Computed values

PET-OMAD-S (machine-learned potential) gives the Mo-Ir-Co compound MoIr2Co [Cmcm] (-0.75% (001) biaxial strain) a mean atomic volume of 13 Å³ per atom. DFT-PBEsol predicts that the Ta-Nb-Ru-Co compound Ta3NbRu3Co [Amm2] has a mean atomic volume of 15 Å³ per atom. PET-OMAD-S (machine-learned potential) predicts that Al5P2AsSb2 [Cc] has a mean atomic volume of 24 Å³ per atom. DFT-r2SCAN gives HgGeSe [Pmn21] (+1.2% biaxial strain in the (001) plane) (remark: doubtful: it relaxed to a cell whose proportions differ from the given one's by over 8%) a mean atomic volume of 28 Å³ per atom. DFT-PBEsol predicts that the V-Al compound V8Al [Immm] (remark: doubtful: it relaxed to a cell whose proportions differ from the given one's by over 8%) has a mean atomic volume of 13 Å³ per atom. DFT-PBEsol gives the Ta-Nb-In compound Ta3Nb3In2 [I4mm] a mean atomic volume of 18 Å³ per atom. SG4 predicts that the barium lanthanum palladium phosphide BaLaPd2P2 [P-3m1] has a mean atomic volume of 22 Å³ per atom. PET-OMat-S (machine-learned potential) gives the yttrium tin telluride Y2SnTe4 [Cm] (under 1.5 GPa pressure) a mean atomic volume of 34 Å³ per atom.